First-principles data

formula  space group  system  method  remark  result
Mo_W–H_ad complex in free-standing monolayer 2H-WS2  -  -  r2SCAN+rVV10 + spin-orbit coupling  such values missed their lab check  acceptor ionization energy (0/−1) 1.62 eV; (0/−1) thermodynamic transition level below the conduction band edge 0.09 eV; absolute (0/-1) transition level (vacuum level = 0) -4.10 eV
unmodified HfO2(-111) in the monoclinic phase  -  ordered monolayer of the carboxylic acid C13H10O2 (R-COOH → RCOO* + H*, R = biphenyl-4-yl, H* on a surface anion), 4.58 molecules per nm², 2 per cell  rev-vdW-DF2  this kind of calculation missed its lab check; such changes were mostly too negative  work function shift relative to the uncoated surface, from the vacuum potential step in the absence of band bending -2.14 eV
hexagonal La2O3  -  cobalt at the lanthanum position (Co_La), in its lowest form at each charge  HSE06  the supercell may bias an open shell's anisotropy; not checked against measurements  lowest principal value of the force dipole tensor at defect charge q = -2, Fermi level at the top of the valence band (positive when it dilates the crystal) 2.3 eV; median eigenvalue of P_ij for q = -2 and E_F = E_v (positive = lattice expansion) 6.9 eV; maximum eigenvalue of the elastic dipole tensor P_ij for q = -2 and E_F = E_VBM (positive = expansive) 7.7 eV
HBr on an initially clean (111) surface of CoSi2, topmost layers Si-Co-Si  -  coverage 0.91 per nm², reacted: split into Br (on Co and Si) and H (on Co), 1 Br-H bond opened  vdW-DF2  not checked against measurements; other products may be lower  reactive adsorption energy relative to the gas-phase molecule (negative = exothermic) -1.13 eV
GaN  -  gallium vacancies, charge -3, no free-carrier scattering, 1e20 defects/cm³, averaged over directions  r2SCAN + T-matrix and Boltzmann transport  this method missed its lab check on dopants that give free carriers; the defect's scattering is probably a little low; a lower structure may have been missed; this charge state may not be the stable one  phonon heat conductivity at a temperature of 200 K 125 W/(m·K); phonon heat conductivity at a temperature of 400 K 71.5 W/(m·K); phonon heat conductivity at a temperature of 600 K 53.1 W/(m·K)
adsorbate-free TiN(100) paired with non-crystalline Al2O3 bearing 7.2 OH per square nanometre  -  initial uptake of dicarbonyl(methylcyclopentadienyl)(nitrosyl)molybdenum after the inhibitor bis(dimethylamino)dimethylsilane (100 Pa; a layer with a one-molecule gap in each cell wherever it stays), precursor at 10 Pa  transition-state theory on optB88-vdW//r2SCAN+rVV10 (no better than guessing on published processes)  r2SCAN+rVV10 missed its lab check on sticking probabilities; first steps on ideal surfaces, not a film's selectivity; one patch of a glass that a learned potential made; the slab has a lower form; this approach missed its lab check on selectivity; uptake on TiN(100) may be too high  orders of magnitude in uptake-rate ratio, TiN(100) over Al2O3, at 150 °C 8.3
cubic Y2O3  Ia-3  hydrogen interstitial (H_i), charge +1, C1 symmetry, local vibrational mode: the 2nd highest of 3, a bend or wag of H across its bond to O  HSE06 at r2SCAN's lattice  -  mode frequency (harmonic) 1027 cm⁻¹
reaction SiCl3F(a) → SiCl3(a) + F(a) on RhSi(011) in the MnP structure with Si termination (axes b < a < c)  -  -  harmonic transition-state theory on RPBE//rev-vdW-DF2  further bonds break past the saddle; the reactant is unbound in this method, so this means little  log₁₀ of the forward rate constant k_f (s⁻¹) at 200 °C -1.2; log₁₀ of the forward rate constant k_f (s⁻¹) at 300 °C 1.2; log₁₀ of the forward rate constant k_f (s⁻¹) at 400 °C 2.8
YAG (Y3Al5O12)  Ia-3d  germanium at the aluminum position (Ge_Al), on the 24d site with 4 O neighbours at a mean 1.77 Å  DD-RSH-CAM  this method missed its lab check  maximum stable charge state 1 e; lowest thermodynamically stable charge state -1 e
aqueous cleavage of the Si-O bond of SiF2-O in the ring SiF2O(SiH2O)3 (a cluster model of SiO2) by acid hydrolysis with H3O⁺  -  3 further explicit waters, etchant at 1 mol/L, associative path  ωB97M-V/C-PCM//B3LYP-D4  this method missed its lab check; probably too high, as the hydronium must stay beside the bond  ΔG_RC relative to isolated reactants (T = 25 °C) 47.7 kJ/mol; Gibbs energy of activation Δ‡G for TS1 measured from the isolated reactants (formation of the Si-O bond, 25 °C) 89.8 kJ/mol; free-energy difference at 25 °C (first intermediate, an adduct, minus separated reactants) 85.6 kJ/mol; G_rel of the 2nd TS (H transfer, 25 °C, reference: reactants at infinite separation) 105.5 kJ/mol; ΔG of the second intermediate vs. separated reactants (adduct, 25 °C) 92.5 kJ/mol; relative Gibbs energy of the third transition state (hydrogen transfer, 25 °C, separated reactants = 0) 96.7 kJ/mol
the gas-phase reaction RuF3 + NH3 → RuF2(NH2) + HF  -  -  transition-state theory on r2SCAN-D4//PBE0-D3(BJ)  not checked against measurements; the saddle lies below the separated products; a ground state's spin is unsure; the reactants first form a complex; the products need a change of spin; the barrier from the reactants' complex may be much higher; at the collision or kT/h limit  decadic logarithm of the rate per molecule (s⁻¹) at T = 200 °C with 100 Pa of the co-reactant 7.0
Si0.5Ge0.5(100)-(2×1), with one H on each dimer atom versus amorphous HfO2 with 6.7 OH per nm²  -  initial uptake of tetrakis(dimethylamido)hafnium after the inhibitor (dimethylamino)trimethylsilane (100 Pa; a full layer wherever it stays), precursor at 10 Pa  transition-state theory on rev-vdW-DF2//r2SCAN+rVV10 (no better than guessing on published processes)  this method missed its lab check on sticking probabilities; first steps on ideal surfaces, not a film's selectivity; one patch of a glass that a learned potential made; the limits are for a further step that takes 1 s or no time; this approach missed its lab check on selectivity; uptake on H-terminated SiGe may be too low; uptake on HfO2 is rough  lower limit of log10 of the uptake-rate selectivity for H-terminated SiGe over HfO2 at 150 °C 4.3; lower limit of log10 of the uptake-rate selectivity for H-terminated SiGe over HfO2 at 250 °C 4.4; upper bound on log₁₀[r_uptake(H-terminated SiGe)/r_uptake(HfO2)] at T = 150 °C 17.2; upper bound on log₁₀[r_uptake(H-terminated SiGe)/r_uptake(HfO2)] at T = 250 °C 14.7
the gas-phase abstraction TiCl3 + H → TiCl2 + HCl  -  -  collision-limit rate theory on CCSD(T)//ωB97X-D3(BJ)  not checked against measurements; no saddle was found, and the real rate may be far lower; one step's saddle wasn't found in DFT  base-10 logarithm of an upper limit to the limiting high-pressure rate constant k_∞ in cm³ molecule⁻¹ s⁻¹ at 100 °C -8.9; base-10 logarithm of an upper limit to the limiting high-pressure rate constant k_∞ in cm³ molecule⁻¹ s⁻¹ at 200 °C -8.8; base-10 logarithm of an upper limit to the limiting high-pressure rate constant k_∞ in cm³ molecule⁻¹ s⁻¹ at 300 °C -8.7; base-10 logarithm of an upper limit to the limiting high-pressure rate constant k_∞ in cm³ molecule⁻¹ s⁻¹ at 400 °C -8.7
α-cristobalite SiO2(101) with 4.9 single silanols per nm²  -  surface O atom (bonded to Si, and to Sn of the adsorbate; 0.4 Å below the adsorbate-free surface's top heavy atom) beside the adsorbed product of the step O-Sn(NMe2)3* → O-SnH(NMe2)2* + MeN=CH2 (earlier: Sn(NMe2)4 binds at O-H and loses NMe2 as HNMe2), coverage 0.61 per nm²  PBEsol ΔSCF on r2SCAN+rVV10 geometries  its lab check passed, but had no case like this; the product may have lower forms  O 1s core ionization energy (relative to the vacuum level of the surface with no adsorbate, calibrated using one experimental peak) 537.13 eV; O 1s BE shift from the substrate signal -0.81 eV
gaseous Mo(C4H6)⁻  -  sextet, anion of: (butadiene)molybdenum  r2SCAN-D4//ωB97X-D3(BJ)  the doublet is spin-contaminated, so the true gap may differ much; a ground state's spin is unsure  ΔE_elec (doublet − sextet) 0.20 eV
gaseous ReF2⁺  -  quintet, cation of: rhenium difluoride  B2GP-PLYP-D3(BJ)//ωB97X-D3(BJ)  -  electronic energy of the triplet state with respect to the quintet state 0.52 eV
gas-phase reaction Ru(C2H5)Cp(CO) + Si(OOH)(OSiH3)3 → RuH(OOSi(OSiH3)3)(C2H5)Cp(CO)  -  second reactant: a molecular model of a hydroperoxide; surface modeled: silica  transition-state theory with Eckart tunneling on ωB97M-V//ωB97X-D3(BJ)  not checked against measurements  log10 k at 100 °C (high-pressure limit, k in cm³ molecule⁻¹ s⁻¹) -24.7; log10 k at 200 °C (high-pressure limit, k in cm³ molecule⁻¹ s⁻¹) -23.2; log10 k at 300 °C (high-pressure limit, k in cm³ molecule⁻¹ s⁻¹) -22.1; log10 k at 400 °C (high-pressure limit, k in cm³ molecule⁻¹ s⁻¹) -21.4
a-TiC  -  melt-quenched, atoms at rest  r2SCAN + Kubo-Greenwood on PBEsol geometries  this method missed its lab check on glasses; some light atoms bonded to each other; not fully relaxed; a learned potential made the glass  residual electrical resistivity ρ_res 245 uOhm cm
amorphous Al2O3 film between (0001)-oriented ruthenium electrodes  -  O atom (bonded to 2 Al at 1.74 to 1.79 Å and 1 Ru at 2.11 Å; 2.1 Å into the amorphous Al2O3 from the electrode's outer plane) in a stack  LAK ΔSCF on r2SCAN geometries  atoms' shifts narrowly missed their lab check; one small model of the interface; the stack has a lower, rebuilt form; the oxide's binding energies are probably too high  Fermi-level-referenced O 1s binding energy (calibrated with one measured line) 530.48 eV
SiCO glass without hydrogen (carbon content 9 at.%, represented by Si42C10O64)  -  reaction Si-C + H2 → Si-H + H-C of one molecule with one Si-C bond, mean over 3 typical bonds  r2SCAN+rVV10  barely checked against measurements; the glass is a bond-switching model; probably about 0.2 eV too low, to judge by coupled cluster on molecules  E(TS) − E(free molecule) − E(empty glass) 3.07 eV; activation barrier ΔE‡ referenced to the molecule's most stable precursor state at the bond 2.55 eV
supported Ir_6 cluster on bare β-phase Mo2N(001)  -  unreacted with the surface  RPBE  the same calculation in r2SCAN+rVV10 missed its lab check; rests on an intact structure that is metastable against reacting with the surface; the flat form isn't level  energy of the heaped or upright form less the flat-lying form 0.20 eV
an O vacancy holding one H in amorphous InGaZnO4 of low density (5.24 g/cm³)  -  -  HISS  a learned potential made the glass; not checked against measurements; some of its traps are shallow in r2SCAN, and may ionise in a larger cell  site-to-site variation (standard deviation) of the +1/-1 defect level 0.28 eV; standard deviation of the (+1/-1) charge transition level over sites, after any downhill hop in each charge state 0.29 eV
β-Ga2O3  -  nitrogen at the oxygen position (N_O), on the O site with 3 Ga neighbours at a mean 1.91 Å, net spin 1 μB at charge +4 and 0 μB at charge +3  HISS  it has rearranged away from the named sites; the same atoms are lower as another defect; one charge is never the lowest (negative U); the spin is unsure; the host also self-traps holes; such values missed their lab check  vertical hole photoionization energy of the defect in charge state +4 3.54 eV
Ru(EtCp)(dmpd) adsorbed on Ru(0001)  -  dmpd: 2,4-dimethylpentadienyl  rev-vdW-DF2  an adsorbed state has a lower form, perhaps behind a barrier  zero-point energy change on adsorption (ΔZPE) -0.1 eV; Bader charge on the adsorbate (net) 0.10 e; work-function difference between the surface with and without the adsorbate, one adsorbate per 1.59 nm² -1.54 eV; ω_max of the adsorbate (harmonic) 3145 cm⁻¹